{"compound": "GaSb", "space_group": "F-43m", "system": "S_Sb at the Sb core of the 30° Shockley partial dislocation, Burgers vector 1/6⟨112⟩, line along ⟨110⟩, glide plane (111), core structure: glide set, with its core atoms paired along the line, one defect per 17.3 Å of line", "method": "r2SCAN", "distance between sulfur and its closest atom in the bulk, charge +1 [Å]": 2.54, "Löwdin partial charge of S in the bulk for the +1 charge state [e]": -0.11}